{"formula": "GaCe₂Sb₄As", "sg": "I4mm", "case": "biaxially strained by -1.2% in the (001) plane", "xc": "PET-OMat-S (machine-learned potential)", "strain energy per atom [meV atom⁻¹]": 2.769, "⟨σ∥⟩ (tension positive) [GPa]": -1.515}
{"formula": "AlGa₂N₃", "sg": "Cm", "case": "biaxially strained by -4.5% in the (100) plane", "xc": "PBEsol+D3", "strain energy per atom [meV atom⁻¹]": 55.06, "⟨σ∥⟩ (tension positive) [GPa]": -17.52}
{"formula": "WHfTe4", "case": "sheet, +0.5% biaxial strain in its plane", "xc": "MACE-MPA-0 (machine-learned potential)", "strain energy per atom [meV atom⁻¹]": 0.386, "avg. in-plane σ2D (tension > 0) [N/m]": 0.317}
{"formula": "trigonal Te", "sg": "P3121", "case": "-2% biaxial strain in the (0001) plane", "xc": "PBEsol+D3(BJ)", "strain energy per atom [meV atom⁻¹]": 4.351, "⟨σ∥⟩ (tension positive) [GPa]": -1.165}
{"formula": "SnSiGe", "sg": "Cm", "case": "biaxially strained by +0.8% in the (100) plane", "xc": "SevenNet-l3i5 (machine-learned potential)", "strain energy per atom [meV atom⁻¹]": 1.015, "⟨σ∥⟩ (tension positive) [GPa]": 0.768}
{"formula": "BiCdBaF", "sg": "P4/nmm", "case": "uniaxial [001] strain of -2%", "xc": "GGA-PBE", "strain energy per atom [meV atom⁻¹]": 0.908, "applied uniaxial stress (σ > 0 for tension) [GPa]": -0.511}
{"formula": "GaIn₃TeSe₃", "sg": "P3m1", "case": "under +2.25% shear between [11-20] and [1-100]", "xc": "optB88-vdW", "strain energy per atom [meV atom⁻¹]": 0.997, "shear stress σs [GPa]": 0.455}
{"formula": "ZrHf3O8", "sg": "C222", "case": "+1% biaxial strain in the (010) plane", "xc": "PET-OMat-S+D3(BJ) (machine-learned potential)", "strain energy per atom [meV atom⁻¹]": 2.572, "⟨σ∥⟩ (tension positive) [GPa]": 2.906}
{"formula": "SnGeSi₆O₁₆", "sg": "C2", "case": "biaxially strained by -2% in the (010) plane", "xc": "rigid-ion Morse (force field)", "strain energy per atom [meV atom⁻¹]": 1.193, "⟨σ∥⟩ (tension positive) [GPa]": -0.680}
{"formula": "Re₄As₆S₃", "sg": "R3m", "case": "uniaxial [11-20] strain of +2%", "xc": "GGA-PBEsol", "strain energy per atom [meV atom⁻¹]": 3.384, "applied uniaxial stress (σ > 0 for tension) [GPa]": 3.009}
{"formula": "MoTaN₂", "sg": "Imm2", "case": "uniaxial strain ∥ [010]: +2.4%, transverse dimensions constant", "xc": "PET-OMAD-S (machine-learned potential)", "strain energy per atom [meV atom⁻¹]": 12.37, "applied uniaxial stress (σ > 0 for tension) [GPa]": 15.97}
{"formula": "Pt₃S₄Se₂", "sg": "P-3m1", "case": "biaxially strained by +3% in the (0001) plane", "xc": "TPSS", "remark": "doubtful: it includes the strain energy of another functional's geometry", "strain energy per atom [meV atom⁻¹]": 38.06}
{"formula": "silicon(IV) oxide", "sg": "C2/c", "case": "(001) in-plane biaxial strain of -2.25%, no out-of-plane cell relaxation", "xc": "GGA-PBE", "strain energy per atom [meV atom⁻¹]": 4.389, "⟨σ∥⟩ (tension positive) [GPa]": -1.845}
{"formula": "matlockite-type bismuth(III) oxybromide", "case": "uniaxial [100] strain of +0.75%", "xc": "optB88-vdW", "strain energy per atom [meV atom⁻¹]": 0.227, "applied uniaxial stress (σ > 0 for tension) [GPa]": 0.543}
{"formula": "AlMn₂O₄", "sg": "Imma", "case": "biaxially strained by +0.5% in the (001) plane", "xc": "CHGNet 0.3.0 (machine-learned potential)", "strain energy per atom [meV atom⁻¹]": 0.201, "⟨σ∥⟩ (tension positive) [GPa]": 0.593}
{"formula": "α-quartz-type beryllium difluoride", "case": "biaxially strained by -0.75% in the (0001) plane", "xc": "MACE-MPA-0+D3(BJ) (machine-learned potential)", "strain energy per atom [meV atom⁻¹]": 0.250, "⟨σ∥⟩ (tension positive) [GPa]": -0.464}